Relaxed structures from a DFT study of these cases:
- H2 adsorbed on amorphous MoO3 with 4.1 OH per nm² (a model of molybdenum's native oxide), carrying the product of O-H* + Ru(EtCp)(dmpd) → O-Ru(EtCp)* + Hdmpd
- the reaction Ru(EtCp)* + H2 → RuH(EtCp)* + H* (with that H on an atom that held the fragment) on amorphous MoO3 with 4.1 OH per nm² (a model of molybdenum's native oxide), carrying the product of O-H* + Ru(EtCp)(dmpd) → O-Ru(EtCp)* + Hdmpd
- the reaction Ru(EtCp)* + H2 → RuH* + EtCpH on amorphous MoO3 with 4.1 OH per nm² (a model of molybdenum's native oxide), carrying the product of O-H* + Ru(EtCp)(dmpd) → O-Ru(EtCp)* + Hdmpd

They can include metastable forms and reference structures, such as a clean host or a free molecule. Learned potentials proposed many of the starting structures, and made any amorphous part.

A slab (C7H14Mo24O75Ru), relaxed in r2SCAN+rVV10 with the first 43 atoms held:
121
Lattice="13 0 0 -6.5 11.2583 0 0 0 30" pbc="T T F"
O -2.151 4.494 6
O -0.95 9.185 7.229
O 8.567 1.091 7.396
Mo -2.117 4.834 7.626
O -1.539 6.527 7.747
O 6.435 5.624 7.984
O 9.152 5.327 8.115
O -0.499 4.087 8.322
O 10.257 3.019 8.43
O 5.813 8.746 8.506
O 2.169 2.164 8.592
O 3.189 4.625 8.637
Mo -1.074 8.255 8.609
O 0.763 7.199 8.722
Mo 8.963 1.84 8.828
O 2.924 8.847 8.979
O 7.749 3.328 9.081
Mo 7.602 5.463 9.164
O -2.623 8.65 9.317
O 4.824 2.537 9.488
Mo 2.947 3.269 9.6
O 0.022 9.267 9.84
O 9.829 0.616 9.915
O -0.38 1.605 9.937
O 7.693 7.056 9.885
Mo 1.635 8.255 9.87
Mo -0.291 3.282 9.985
O -5.095 9.765 10.029
O 7.378 1.193 10.089
Mo 6.277 8.704 10.109
O -2.503 11.09 10.23
Mo 6.331 2.698 10.397
O 1.331 3.843 10.587
O 6.424 4.612 10.554
O -1.199 6.78 10.633
O 5.244 7.024 10.683
O 5.21 9.742 10.908
Mo -3.538 9.984 10.949
O 9.081 5.018 10.977
O -1.529 3.874 11.064
O 2.178 7.141 11.236
O 3.85 4.557 11.278
O 2.118 9.838 11.312
O 3.043 2.059 11.451
Mo 9.027 0.245 11.623
O 9.114 2.457 11.719
Mo 4.911 5.759 11.889
O -2.699 8.588 11.98
O 5.979 2.434 12.052
Mo 9.7 4.047 12.27
Mo -1.482 7.249 12.255
O -4.086 10.913 12.336
O 7.129 8.3 12.36
O 10.335 0.177 12.65
O 0.162 7.779 12.739
O 7.576 0.526 12.856
O -2.069 5.729 12.974
Mo 2.847 1.737 13.15
O 0.932 2.198 13.132
O 6.123 5.146 13.072
O 3.903 6.664 13.1
Mo 1.98 7.065 13.216
O 4.568 0.734 13.616
O 11.15 3.066 13.574
O 8.665 4.408 13.629
O 1.424 5.603 13.845
O 3.448 3.138 13.853
Mo 6.322 1.16 14.012
Mo 7.08 8.388 14.093
Mo -0.497 2.178 14.287
O -1.872 8.008 14.43
O 2.158 8.21 14.474
O 12.048 0.548 14.604
O 6.615 2.798 14.647
H -1.744 5.425 14.745
O -4.506 9.188 14.748
O 5.625 9.184 14.693
O 7.219 6.735 14.843
O 2.189 0.791 14.872
Mo 6.746 4.767 14.905
H -2.196 10.746 14.897
H 2.785 9.589 15.082
O 6.579 0.165 15.342
O 3.241 10.406 15.416
O -1.68 5.316 15.717
O 5.36 4.916 15.799
H 8.471 6.932 15.83
O -2.432 10.385 15.78
O -0.116 2.784 15.897
Mo -2.454 8.388 16.01
Mo 4.876 10.412 16.243
O 8.109 4.582 16.283
O -3.676 6.944 16.336
Mo -4.336 11.072 16.37
O -6.044 10.664 16.593
Mo 9.877 4.723 16.747
O 10.328 3.017 16.868
O -1.199 8.06 17.06
O 11.243 0.604 17.242
O 4.787 9.124 17.324
O -3.784 9.356 17.386
O 2.546 0.924 17.578
H -4.503 8.808 17.718
Ru -0.907 2.372 17.754
O -2.942 5.269 18.337
H 1.709 3.29 18.359
H -0.382 4.993 18.798
C 0.78 3.06 18.857
C -0.321 3.952 19.077
H 1.035 0.895 19.346
C 0.42 1.778 19.382
H 5.578 10.377 19.372
C -1.354 3.198 19.727
C -0.896 1.872 19.941
H 10.661 3.572 19.963
H 10.31 0.772 20.128
C 5.445 10.645 20.42
C 11.315 0.765 20.559
H 4.805 9.89 20.873
H 6.417 10.602 20.916
H 11.186 1.015 21.619

A slab (H6Mo24O75Ru), relaxed in r2SCAN+rVV10 with the first 43 atoms held:
106
Lattice="13 0 0 -6.5 11.2583 0 0 0 30" pbc="T T F"
O -2.151 4.494 6
O -0.95 9.185 7.229
O 8.567 1.091 7.396
Mo -2.117 4.834 7.626
O -1.539 6.527 7.747
O 6.435 5.624 7.984
O 9.152 5.327 8.115
O -0.499 4.087 8.322
O 10.257 3.019 8.43
O 5.813 8.746 8.506
O 2.169 2.164 8.592
O 3.189 4.625 8.637
Mo -1.074 8.255 8.609
O 0.763 7.199 8.722
Mo 8.963 1.84 8.828
O 2.924 8.847 8.979
O 7.749 3.328 9.081
Mo 7.602 5.463 9.164
O -2.623 8.65 9.317
O 4.824 2.537 9.488
Mo 2.947 3.269 9.6
O 0.022 9.267 9.84
O 9.829 0.616 9.915
O -0.38 1.605 9.937
O 7.693 7.056 9.885
Mo 1.635 8.255 9.87
Mo -0.291 3.282 9.985
O -5.095 9.765 10.029
O 7.378 1.193 10.089
Mo 6.277 8.704 10.109
O -2.503 11.09 10.23
Mo 6.331 2.698 10.397
O 1.331 3.843 10.587
O 6.424 4.612 10.554
O -1.199 6.78 10.633
O 5.244 7.024 10.683
O 5.21 9.742 10.908
Mo -3.538 9.984 10.949
O 9.081 5.018 10.977
O -1.529 3.874 11.064
O 2.178 7.141 11.236
O 3.85 4.557 11.278
O 2.118 9.838 11.312
O 3.018 2.044 11.432
Mo 9.023 0.244 11.619
O 9.127 2.456 11.727
Mo 4.918 5.753 11.893
O -2.681 8.604 11.996
O 5.981 2.443 12.053
Mo 9.705 4.052 12.264
Mo -1.481 7.258 12.254
O -4.081 10.888 12.347
O 7.161 8.275 12.373
O 10.352 0.174 12.619
O 0.164 7.762 12.769
O 7.578 0.528 12.858
O -2.097 5.759 12.974
Mo 2.814 1.727 13.134
O 0.841 1.914 13.095
O 6.118 5.157 13.099
O 3.877 6.637 13.099
Mo 1.937 6.924 13.2
O 4.545 0.799 13.606
O -1.801 3.164 13.56
O 8.666 4.413 13.619
O 1.363 5.395 13.593
O 3.281 3.189 13.807
Mo 6.313 1.166 14.007
Mo 7.121 8.39 14.105
Mo -0.555 2.145 14.27
O -1.907 8.05 14.534
O 6.656 2.787 14.642
O 2.063 7.864 14.632
H -1.714 5.433 14.698
O -4.462 9.174 14.734
O 5.719 9.333 14.666
O 11.632 0.617 14.753
O 2.261 0.865 14.932
Mo 6.809 4.762 14.926
O 7.204 6.753 14.892
H -2.254 10.798 15.007
O 6.54 0.151 15.325
H 2.679 9.046 15.306
O 0.164 2.987 15.711
O -1.646 5.364 15.674
O 3.153 9.866 15.679
O 5.438 4.868 15.846
O -2.502 10.46 15.89
H 8.453 6.91 16.048
Mo -2.552 8.441 16.087
O 8.215 4.517 16.258
Mo 4.807 10.159 16.32
Mo 2.171 0.037 16.501
O 10.526 2.859 16.546
O -3.674 6.938 16.5
Ru -0.944 1.641 16.709
Mo 10.009 4.575 16.676
O -6.154 11.193 16.676
O -1.311 8.187 17.169
O 5.224 8.828 17.251
O -4.001 9.486 17.375
O 10.998 0.189 17.541
O 2.652 1.17 17.622
H -4.677 9.028 17.888
H -0.524 2.332 18.051
O -2.748 4.957 18.285
